First-principles data

rev-vdW-DF2 predicts that Li2BeSnSe4 (I-4, No. 82) has a hole effective mass (harmonic mean over directions) of 0.511 m₀.
rVV10 predicts that C4Cl6Ge2O4Ru (P2_1/c, No. 14) (at 2 GPa) (remark: doubtful) has a hole effective mass (harmonic mean over directions) of 3.564 m₀.
r2SCAN+rVV10 gives C10H6Ga2F4N4 (C2/m, No. 12) (+3% uniaxial strain along [001], other dimensions held) (remark: doubtful) a hole effective mass (harmonic mean over directions) of 3.078 m₀.
rVV10 predicts that C7H6Cl4N2O2 (Cc, No. 9) (at 2 GPa) (remark: doubtful: two programs disagree under rVV10) has a hole effective mass (harmonic mean over directions) of 5.219 m₀.
GLLB-SC predicts that quartz-type GeO2 (+0.75% uniaxial strain along [1-100]) (remark: doubtful) has a hole effective mass (harmonic mean over directions) of 4.466 m₀.
DFT (r2SCAN) predicts that SrSbVO5 (P-1, No. 2) (-3% biaxial strain in the (100) plane, other dimensions held) has a hole effective mass (harmonic mean over directions) of 1.466 m₀, a strain energy Es of 7.828 meV/atom and a mean in-plane stress σ∥ (positive = tensile) of -2.629 GPa.
DFT (PBEsol) predicts that paraelectric PbBi2Ta2O9 has a hole effective mass (harmonic mean over directions) of 0.838 m₀ and a median optical transition energy E_med of 5.874 eV.
DFT (PBEsol) gives GaAl4B3P8 (Cm, No. 8) a hole effective mass (harmonic mean over directions) of 0.335 m₀.